Simulation summary

crystal	system	theory	remark	⁶⁷Zn quadrupolar coupling constant C_Q [MHz]	EFG tensor asymmetry
glassy InGaZnO4	Zn atom (neighbours O at 1.93, 1.95, 1.97 and 2.11 Å; nearest metal Ga at 2.87 Å; 2.52 Å from the defect) at interstitial H (charge +1; as a hydroxyl; nearest metals Zn at 2.5 Å, Zn at 2.5 Å, In at 2.6 Å, In at 2.8 Å and In at 3.1 Å)	HSE06 on r2SCAN geometries	such values missed their lab check; a learned potential made the glass; includes a lasting rearrangement of the glass; the sign means little, as η is near 1	20.8	0.90